PBEsol on HSE06 geometries predicts that Ag_{Zn} in B4 ZnO (q = +1, S = 1, approx. Cs point group) has a net spin on all the Ag atoms of 0.49 electrons, a net spin on all the O atoms of 1.30 electrons and a net spin on all the Zn atoms of 0.20 electrons.